TaCuZn$_{2}$ (space group P4mm, no. 99), (110) surface, 4.0 Å film | HISS+SOC | DOS near E$_{F}$ (about ±0.2 eV): 0.328 states/eV per atom
Al$_{2}$InGaTeSeS$_{2}$ (space group Pm, no. 6) | AM05 | formation energy: -0.50 eV atom⁻¹